When PbGeSiN4 (Imma) is calculated with vdW-DF-cx (remark: doubtful: it includes the strain energy of another functional's geometry), the heat of formation is 0.16 eV/atom.

When Cs2SiP2 (Ibam) is calculated with MACE-MPA-0+D3(BJ) (machine-learned potential), the heat of formation is -0.52 eV/atom.

We ran LC-ωPBE on O2Sc2Se (P-3m1, No. 164) (-3% uniaxial strain along [0001]) and found that its V/N is 14.0 Å³ per atom.

When copper(II) metasilicate (CuSiO3) (Pmma, No. 51) (-1% biaxial strain in the (001) plane) is calculated with vdW-DF-C09 (remark: not the ground state), the largest atomic spin magnetic moment is 0.611 μ_B.

When LaZn2InGe (Imm2) is calculated with PET-MAD-S 1.6 (machine-learned potential), the heat of formation is -0.51 eV/atom.

We ran MACE-MPA-0 (machine-learned potential) on Cu6ScY (P4/mmm, No. 123) and found that its elastic stiffness constant C11 is 125.7 GPa, its elastic stiffness constant C12 is 48.14 GPa, its elastic stiffness constant C13 is 85.34 GPa, its elastic stiffness constant C33 is 94.90 GPa and its elastic stiffness constant C44 is 22.37 GPa.

We ran PET-MAD-S 1.6 (machine-learned potential) on SSeTeZn3 (Cm, No. 8) and found that its V/N is 23.4 Å³ per atom.

We ran PBEsol on In2S4Te (I4/m, No. 87) and found that its heat of formation is -0.40 eV/atom.

When CdHg3Se5Zn (R3m, No. 160) is calculated with Stillinger-Weber (force field), the V/N is 26.8 Å³ per atom.

When AgLiZn2 (Fm-3m, No. 225) is calculated with PET-OMAD-S (machine-learned potential), the heat of formation is -0.18 eV/atom.

When monoclinic Cu2S3Si (-1.5% biaxial strain in the (001) plane) is calculated with r²SCAN, the longest Si bond length in the first coordination shell is 2.250 Å and the out-of-plane strain ε⊥ for the (001) orientation is 1.055 %.

When CSnTiZr (P6_3mc, No. 186) is calculated with SOGGA, the calculated band gap is 0.00 eV.

When AlCu2Nb (P4mm, No. 99) is calculated with PBEsol (remark: without LO-TO splitting), the highest Γ-point phonon frequency is 319 cm⁻¹.

We ran MACE-MPA-0 (machine-learned potential) on HfSe2 (Pbca) and found that its V/N is 22.7 Å³ per atom.

When AuPt2 (P-3m1, No. 164) is calculated with AM05, the V/N is 15.6 Å³ per atom.

When AgCa2Cd (P4/mmm, No. 123) is calculated with r²SCAN, the mass density is 4.718 g cm⁻³, the mean NN distance is 3.250 Å, the lattice constant a is 5.332 Å, the lattice parameter c is 3.720 Å and the average Cd-site bond length (8 nearest neighbors) is 3.250 Å.